Calculated properties

* hydroxyl-covered (0001) plane of α-phase Al2O3 with 15.3 × 10¹⁴ bridging OH groups per cm², ordered monolayer of the silanetriol C6H7F9O3Si (O-H* + R-Si(OH)3 → O-Si(OH)2R* + H2O, R = 1H,1H,2H,2H-perfluorohexyl), 1-molecule cell, 2.56 molecules/nm²: rev-vdW-DF2 (remark: this kind of calculation missed its lab check; the silanes aren't cross-linked) film thickness from the topmost atom of the uncoated substrate to the topmost atom of the monolayer, ignoring hydrogen 8.4 Å